Computed values

| compound | symmetry | method | remark | net magnetic moment μ [μ_B/atom] |
|---|---|---|---|---|
| ScPd3Sn | Pnma, no. 62 | DFT-r2SCAN | - | 0.00 |
| RbAgHfSe3 | Cmcm, no. 63 | r2SCAN+rVV10 | - | 0.00 |
| Ti6Zn5In | P4/mmm, no. 123 | DFT-r2SCAN | - | 0.00 |
| CuPt-type InGaAs2 | - | HSEsol | - | 0.00 |
| 1T-RhTe2 | P-3m1, no. 164 | r2SCAN+D4 | - | 0.00 |
| NaTl-type LiIn | - | DFT-r2SCAN | - | 0.00 |
| Zn8TeSe7 | F-43m, no. 216 | DFT-HSE06 | - | 0.00 |
| phenacite-type Ge3N4 | - | DFT-PBEsol | - | 0.00 |
| PdPt4Sb2 | P4/mmm, no. 123 | r2SCAN+rVV10 | - | 0.00 |
| Ba2MnS3 | Pnma, no. 62 | r2SCAN+rVV10 | - | 0.00 |
| Rh4GeSb3 | Pm, no. 6 | DFT-r2SCAN | - | 0.00 |
| Ni6SbTe2 | I-4m2, no. 119 | r2SCAN+rVV10 | - | 0.00 |
| Ba3RuO7 | P4/mbm, no. 127 | DFT-r2SCAN | - | 0.00 |
| YPtIn | P-62m | DFT-r2SCAN | - | 0.00 |
| SrCaMgP2 | Cmc21, no. 36 | r2SCAN+rVV10 | - | 0.00 |
| HgGeSe | Cmme, no. 67 | r2SCAN+rVV10 | - | 0.00 |
| Ho3Cd8 | R-3m, no. 166 | DFT-r2SCAN | 4f moments left out | 0.00 |
| Ti5FeSb2 | I4/mcm, no. 140 | DFT-r2SCAN | the magnetic order is undecided | 0.31 |
| CaMg2N2 | P-3m1, no. 164 | DFT-HSE06 | - | 0.00 |
| ZnTe | F-43m | SCAN | - | 0.00 |
| Mg2NbN3 | C2/c, no. 15 | DFT-HSE06 | - | 0.00 |
| GaPSe2S2 | P222, no. 16 | DFT-r2SCAN | - | 0.00 |
| GaVO4 | Cmcm | DFT-r2SCAN | - | 0.00 |
| AuTl3Bi | P42/mnm, no. 136 | DFT-r2SCAN | - | 0.00 |